- orthorhombic Cu₂SiS₂Se [Imm2]: B1WC (remark: doubtful) calculated band gap 1.3 eV